First-principles data

crystal & space group & system & method & remark & lowest stable charge [e] \\
\hline
B-Nb2O5 & No. 15 & As substituting for Nb (As_Nb) & HSE06 hybrid DFT & a further charge may be stable & -2 \\
sphalerite (SZn) & - & Sb substituting for S (Sb_S) & r2SCAN with HSE06 band edges & this method missed its lab check & -1 \\